Simulation summary

With r2SCAN meta-GGA, we obtain for La2Fe2Ge2C (C2/m) a La 5d orbital occupancy per atom of 2.1, a La 4f orbital occupancy per atom of 0.2, a lanthanum 4f band centre (filled states only, Fermi level at zero) of -1.92 eV, a Fe 3d orbital occupancy per atom of 6.7, an iron 3d band centre (filled states only, Fermi level at zero) of -2.65 eV and a Ge 4s orbital occupancy per atom of 1.4. With r2SCAN meta-GGA, we obtain for Sr2GaIrO6 (P21/c, #14) an O 2p orbital occupancy per atom of 5.1 and a normalized first moment of the occupied O 2p projected density of states about the VBM of -3.62 eV.